First-principles data

compound; system; functional; remark; core-level N 1s binding energy (from the vacuum level of the adsorbate-free surface, calibrated to one measured line) [eV]; core-level N 1s binding-energy shift (relative to the substrate's own line) [eV]
(0001) surface of β-Si3N4 with NH2 and NH coverages of 6.0 and 6.0 nm⁻²; "surface N atom (bonded to 2 H and Si, and to Si of the adsorbate; donating an H bond to N; level with the adsorbate-free surface's top heavy atom) beside intact adsorbed SiF2, coverage 0.67 per nm²"; HSE06 ΔSCF on r2SCAN+rVV10 geometries; "its lab check passed, but had no case like this; at best metastable, as a reacted form is lower"; 403.04; 2.60